Calculated properties

We ran DFT-HSE06 on Al2MgSSe3 in Cm, no. 8 and found that its mean nearest-neighbour (NN) distance of selenium for a coordination number of 3 is 2.457 Å and its mean nearest-neighbour (NN) distance of sulfur for a coordination number of 3 is 2.337 Å.